Simulation summary

We ran DFT (PBEsol) on RbKCa2P2 (P4mm) and found that its bulk modulus is 26 GPa. We ran DFT (PBEsol) on Hf2ZrVN4 (Pmmm) and found that its bulk modulus is 269 GPa. When Sr2AgCuAs2 (P-6m2) is calculated with DFT (PBEsol), the bulk modulus is 59 GPa. We ran PET-MAD-S 1.6 (machine-learned potential) on LiBaN (P42/mmc) and found that its bulk modulus is 50 GPa. We ran HSE06+D3(BJ) on SOBr2 (P2_1/m) and found that its bulk modulus is 8 GPa. We ran vdW-DF2 on TiSi2S6 (P-31m) and found that its bulk modulus is 84 GPa. We ran SevenNet-0 (machine-learned potential) on MgYIr2In2 (P-3m1) (remark: doubtful: it relaxed to a cell whose proportions differ from the given one's by over 8%) and found that its bulk modulus is 109 GPa. We ran Stillinger-Weber (force field) on Hg2ZnTe3 (Imm2) and found that its bulk modulus is 45 GPa. When IrPtCu (P4/nmm) is calculated with MACE-MPA-0 (machine-learned potential), the bulk modulus is 235 GPa. When LaScP (I4/mmm) is calculated with DFT (PBEsol), the bulk modulus is 75 GPa. We ran MACE-MPA-0 (machine-learned potential) on Sc4LaBi3O12 (P1) and found that its bulk modulus is 101 GPa. We ran DFT (r2SCAN) on CaBe2N2 (I4/mcm) and found that its bulk modulus is 120 GPa. We ran DFT (PBEsol) on Fe3Mo3Ge2 (R32) and found that its bulk modulus is 203 GPa. We ran PET-OMat-S (machine-learned potential) on YbWO4 (Cmmm) and found that its bulk modulus is 185 GPa. When Pt4ZnGa3Ge4 (P-43m) is calculated with DFT (PBEsol), the bulk modulus is 132 GPa. When Cu3AsTe4 (I-42m) is calculated with PET-OMat-S (machine-learned potential), the bulk modulus is 53 GPa. When Ga2AlSbAs2 (Cm) is calculated with PET-OMat-S (machine-learned potential), the bulk modulus is 56 GPa. When Sn2SiGeO8 (I-4m2) is calculated with SevenNet-0 (machine-learned potential), the bulk modulus is 184 GPa. We ran EAM (force field) on Fe3PtNi2 (P3m1) and found that its bulk modulus is 150 GPa. When Be4Se3O (P-43m) is calculated with DFT (PBEsol), the bulk modulus is 98 GPa. When Ca3AgSn2 (P4/mmm) is calculated with SevenNet-l3i5 (machine-learned potential), the bulk modulus is 37 GPa. We ran DFT (PBEsol) on L12 TiNi3 and found that its bulk modulus is 214 GPa. We ran PET-OMat-S (machine-learned potential) on BAl3P2Sb2 (Cm) and found that its bulk modulus is 69 GPa. We ran DFT (PBEsol) on Mg3ZrCu4 (Im-3m) and found that its bulk modulus is 89 GPa. We ran rVV10 on TaSn3Se8 (P2/m) and found that its bulk modulus is 34 GPa. When delafossite AgAlO2 (R-3m) is calculated with DFT (PBEsol), the bulk modulus is 171 GPa. We ran DFT-LDA on MgLaAgIn (F-43m) and found that its bulk modulus is 66 GPa. When V10AgAu (C2/m) is calculated with MACE-MPA-0 (machine-learned potential), the bulk modulus is 154 GPa. When HfRu2TiO8 (Cmm2) is calculated with PET-OMAD-S (machine-learned potential), the bulk modulus is 239 GPa. We ran PET-OMat-S (machine-learned potential) on HfPtZn (P-62m) and found that its bulk modulus is 152 GPa. We ran MACE-MPA-0 (machine-learned potential) on Tl2SbBi (I-42d) and found that its bulk modulus is 31 GPa. When Au2AgCuIn2 (C2) is calculated with MACE-MPA-0 (machine-learned potential), the bulk modulus is 80 GPa.